Crystal  Case  Theory  Remark  Result
α-cristobalite SiO2(101) at a hydroxyl coverage of 4.9 nm⁻² (one OH per silanol Si)  reaction O-H* + SiMe4 → O-SiMe3* + CH4 (first ligand exchange), slab area 1.63 nm² per cell  HSE06-D3(BJ)//r²SCAN+rVV10  not checked against measurements  adsorption energy E_ads of the reactant (negative = exothermic) -0.49 eV; E(separated products) − E(separated reactants) -1.60 eV; reaction energy ΔE_r before product desorption, referenced to the separated reactants -1.81 eV; desorption energy E_des of the gaseous product 0.21 eV
Si(100)(2×1)-Cl, one Cl atop each dimer atom  etch step (*Si)2(*SiCl)SnCl + Cl(g) → Sn-Cl-Si, with the radical bridging the two atoms whose bond has parted (Cl• breaking the Sn-Si back bond, from the Sn side; Sn in place of the reacting Si atom), 1.18 nm^2 surface supercell  HSE06-D3(BJ)//r²SCAN+rVV10  not checked against measurements; without the halogen atom's spin-orbit coupling  E_ads before reaction (negative = bound) -0.28 eV
otherwise chlorine-covered germanium (001)-(2×1) surface  reaction Si3H8(g) → SiH(SiH3)2* + H* (dissociative adsorption) at the two atoms of one dimer (bare Ge and bare Ge), periodic surface cell, 2.56 nm²  HSE06-D3(BJ)//r²SCAN+rVV10 with a ωB97M-V cluster correction  not checked against measurements  E_ads before reaction (negative = bound) -0.99 eV; energy of the product relative to the separated reactants -1.98 eV
β-Si3N4(0001) terminated with 6.0 NH2 and 6.0 NH groups per nm²  reaction N-SiH2Me* + NH3 → N-SiHMe(NH2)* + H2 (co-reactant's ligand exchange; following N-H* + SiH3Me → N-SiH2Me* + H2; the grafted Si is bonded to one NH of the surface), slab area 1.50 nm² per cell  HSE06-D3(BJ)//r²SCAN+rVV10  not checked against measurements  adsorption energy E_ads of the reactant (negative = exothermic) -0.30 eV; E(separated products) − E(separated reactants) -0.38 eV; ΔE_rxn (separated reactants → separated products, best site found) -0.46 eV; reaction energy ΔE_r before product desorption, referenced to the separated reactants -0.45 eV; desorption energy E_des of the gaseous product 0.07 eV